Computed values

| formula | space group | case | theory | result |
|---|---|---|---|---|
| Al1 Fe2 Zr1 | Immm | - | PBEsol | cell length a 4.226 Å; unit cell dimension b 4.227 Å; c-axis lattice parameter 5.979 Å; mass per unit volume 7.148 g cm⁻³; average nearest-neighbor distance 2.588 Å; average distance from Zr to its 8 nearest neighbors 2.589 Å |
| As1 Fe1 P1 | P2/m | - | r2SCAN | cell length a 5.089 Å; unit cell dimension b 2.801 Å; c-axis lattice parameter 5.804 Å; mass per unit volume 6.495 g cm⁻³; average nearest-neighbor distance 2.297 Å; average distance from P to its 4 nearest neighbors 2.306 Å |
| theta-tantalum nitride | - | vanadium-for-tantalum substitution, site fraction 1/18 | r2SCAN | cell length a 2.928 Å; c-axis lattice parameter 2.872 Å; doped-site bond distance d$_{avg}$, averaged over the 6 nearest neighbours 2.201 Å; change in average atomic volume -0.989 % |
| AuAg4Ga | Amm2 | Ge substituting for Ga, 1 in 6 | r2SCAN | cell length a 4.709 Å; unit cell dimension b 2.918 Å; c-axis lattice parameter 14.98 Å; doped-site bond distance d$_{avg}$, averaged over the 12 nearest neighbours 2.895 Å; change in average atomic volume 0.319 % |
| Ti3 Zn1 | Pm$\bar{3}$m | - | r2SCAN | cell length a 4.002 Å; mass per unit volume 5.413 g cm⁻³; average nearest-neighbor distance 2.830 Å; average distance from Zn to its 12 nearest neighbors 2.830 Å |
| Cu2 Mg1 Se4 Sn1 | P$\bar{4}$2m | $\mathrm{S_{Se}}$ defect, site fraction 1/16 | r2SCAN | cell length a 5.777 Å; c-axis lattice parameter 5.696 Å; doped-site bond distance d$_{avg}$, averaged over the 4 nearest neighbours 2.377 Å; change in average atomic volume -0.944 % |
| SrMg6Ge2 | P4/mmm | Bi substituting for Ge, 1 in 8 | r2SCAN | cell length a 4.499 Å; c-axis lattice parameter 10.49 Å; doped-site bond distance d$_{avg}$, averaged over the 5 nearest neighbours 2.940 Å; change in average atomic volume 2.266 % |
| Au2 Ni1 Sn4 | C2/m | - | r2SCAN | cell length a 12.73 Å; unit cell dimension b 4.131 Å; c-axis lattice parameter 6.834 Å; mass per unit volume 10.08 g cm⁻³; average nearest-neighbor distance 2.659 Å; lattice parameter β (conventional cell) 121.8 deg |